Calculated properties

PBEsol gives (Gd,Si):Hf0.5Zr0.5O2, tetragonal P42/nmc, 12.5% Gd plus 6.25% Si cation-site substitution with compensating vacancies on 3.12% of O sites (0 GPa, Hf13Zr13Gd4Si2O62 quasirandom supercell, single configuration) (remark: not checked against measurements; the tetragonal cell is distorted, and is tetragonal only on average; 4f levels left out) a calculated bandgap (counting any defect levels) of 3.95 eV. HSE06 on r2SCAN+rVV10 geometries predicts that ZrO2:Ge (Pca2₁, Ge on 6.25% of cation sites) ((111) film, in-plane biaxial strain 0%, a single quasi-random Zr30Ge2O64 configuration) (remark: not checked against measurements) has a calculated bandgap (counting any defect levels) of 5.45 eV. HSE06 on r2SCAN+rVV10 geometries gives wurtzite AlN with B on 20.8% of the cation sites (stress-free, one quasi-random Al38B10N48 cell) (remark: this method missed its lab check) a calculated bandgap (counting any defect levels) of 5.78 eV. r2SCAN gives dual cation-doped m-HfO2 (P21/c) with Gd on 6.25% and Ce on 3.12% of cation sites and charge-compensating vacancies on 1.56% of O sites (0 GPa, Hf29Gd2CeO63 quasirandom supercell, single configuration) (remark: not checked against measurements; 4f levels left out) a calculated bandgap (counting any defect levels) of 2.03 eV.